Calculated properties

formula, theory, isotropic modulus of rigidity [GPa], isotropic Young's modulus [GPa], ν (polycrystalline), elastic stiffness constant C11 [GPa], elastic stiffness constant C12 [GPa], elastic stiffness constant C13 [GPa]
Ti2GeC MAX phase, optB88-vdW, 105, 258, 0.226, 285, 80.5, 97.4